Simulation summary

Crystal, Case, Method, Remark, Result
zinc-blende AlAs, H_As center, r²SCAN with HSE06 band edges, a further charge may be stable, most positive thermodynamically stable charge state 2 e
reaction Ru(C6H6)(chd)* + O* → Ru(chd)* + cyclo[CH(O)CHCHCHCHCH]* on Ru(10-15), "chd: 1,3-cyclohexadiene", harmonic transition-state theory on optB88-vdW//rev-vdW-DF2, the same calculation in rev-vdW-DF2 missed its lab check on barriers; an earlier saddle may be higher, "log10 of the forward rate constant in site⁻¹ s⁻¹ at 200 °C and unit coverages -9.2; log10 of the forward rate constant in site⁻¹ s⁻¹ at 300 °C and unit coverages -5.3; log10 of the forward rate constant in site⁻¹ s⁻¹ at 400 °C and unit coverages -2.5; log10(k_rev/s⁻¹) at 300 °C, per site at unit coverages -9.9"
the reaction SiFN(CH3)2* → N(CH3)2* + SiF* on Si-terminated tetragonal WSi2(112), -, optB88-vdW//rev-vdW-DF2, not checked against measurements; the surface itself rearranges, reaction energy for separately adsorbed reactants and products 0.08 eV
"ZrO2 in the tetragonal P42/nmc structure with Mg replacing 6.25% of the cations, charge-balanced by vacancies on 3.12% of the O sites", "-2% biaxial strain relative to the polar phase's (001) plane, lowest-energy orientation for this phase, one Zr30Mg2O62 SQS cell", r²SCAN+rVV10, -, effective coordination number of Mg 5.0; mean bond length at Mg sites 2.063 Å; effective coordination number of Zr 6.7; mean bond length at Zr sites 2.147 Å; effective coordination number of O 3.4; mean bond length at O sites 2.144 Å
amorphous Ga-Zn oxide (Ga:Zn = 1:2), "Zn atom (bonded to 4 O; 3.25 Å from the defect) at interstitial H (charge -1; as a hydroxyl; nearest metals Zn at 2.5 Å, Zn at 2.7 Å, Zn at 2.8 Å, Ga at 2.9 Å and Ga at 3.0 Å)", LAK on r²SCAN geometries, "such values missed their lab check; a learned potential made the glass; it may ionize in a larger cell; metals trap two of the electrons, and in HSE06 such forms are almost never as stable as charge +1", ⁶⁷Zn quadrupole coupling constant (C_Q) -21.2 MHz
low-density a-InGaZnO4 (ρ = 5.53 g/cm³), "In atom (neighbours O at 2.05, 2.07, 2.13, 2.13 and 2.17 Å; nearest metal Ga at 2.94 Å; 2.67 Å from the defect) at interstitial H (charge +1; as a hydroxyl; nearest metals In at 2.6 Å, In at 2.7 Å, Zn at 2.8 Å, Zn at 3.0 Å and In at 3.1 Å)", LAK ΔSCF on r²SCAN geometries, "not checked against measurements; a learned potential made the glass; without the cell's charged background, about 0.2 eV higher per unit of positive charge", core-electron binding energy shift ΔCEBE of In 3d from the In mean in the defect-free film 0.25 eV
Magnéli phase Ti6O11, -, RPBE//rev-vdW-DF2, has imaginary modes; open d shells are described poorly without a U; a lower electronic state may exist; only collinear orders in a small cell were searched, net magnetisation per formula unit 0.96 μB; largest site-resolved magnetic moment 0.29 μB
aqueous reaction with reactants HCl and Si(OH)(NHSiH3)3 and products SiH3(NH2) and SiCl(OH)(NHSiH3)2, "undissociated species, c = 1 mol/L, pure H2O as implicit solvent only", ωB97M-V/C-PCM//B3LYP-D4, checked against only a few measurements, change in Gibbs energy on reaction at 25 °C -29.5 kJ mol⁻¹